First-principles data

## β-Si3N4 (P63/m), Ge on Si's site next to a vacancy of N, on the N site with 3 Si neighbours at a mean 1.74 Å, net spin 0 μB at charge +1 and 1 μB at charge 0, in a metastable form at charge 0
HISS results
remark: this method missed its lab check
charge-state transition level (1+/0) referenced to the VBM: 4.03 eV
charge-state transition level (1+/0) under the CBM: 2.60 eV